First-principles data

monoclinic Ag2HgSnSe3S(0 0 1) surface (Cm, monoclinic)
functional: r²SCAN+rVV10
surface energy: 0.34 J/m2